DFT results

Compound, Symmetry, System, Theory, Remark, Result
low quartz (SiO₂), -, "Agᵢ, overall spin moment 1 μB when the defect charge is 0, 0 μB when it is -1, metastable arrangement when it is 0", r2SCAN meta-GGA, "one charge is never the lowest (negative U); such barriers missed their lab check, and real ones can be far lower", "ΔEb for electron capture, q = 0 (classical, from potential energy curves along the configuration coordinate) 1.29 eV; Marcus activation energy for electron capture by the defect in charge state 0 1.43 eV; Marcus barrier for valence-band hole capture by the -1 charge state 0.96 eV"
monoclinic HfO₂, "P2₁/c, monoclinic", "C_{O}, 3-fold Hf-coordinated O site, mean distance 2.08 Å, total magnetic moment 0 μB for q = +4 and 1 μB for q = +3, metastable configuration for q = +4", r2SCAN meta-GGA, "it has rearranged away from the named sites; such barriers missed their lab check, and real ones can be far lower", "ΔEb for electron capture, q = +4 (classical, from potential energy curves along the configuration coordinate) 0.81 eV; Marcus activation energy for electron capture by the defect in charge state +4 0.61 eV"
zinc-blende InP, F-43m, "Ga on P's site, net spin 1 μB at charge -1 and 0 μB at charge -2", DD-r2SCAN, "from an extrapolated curve; such barriers missed their lab check, and real ones can be far lower", classical hole capture barrier at charge -2 from the configuration coordinate diagram 1.31 eV
InGaZnO₄, "P2/m, monoclinic", "V_{O}, cation-ordered structure, O site coordinated by 1 Ga + 3 In, average distance 2.15 Å, total magnetic moment 0 μB for q = +2 and 1 μB for q = +1, metastable configuration for q = +1", HISS, "one charge is never the lowest (negative U); such barriers missed their lab check, and real ones can be far lower", classical hole capture barrier at charge +1 from the configuration coordinate diagram 1.35 eV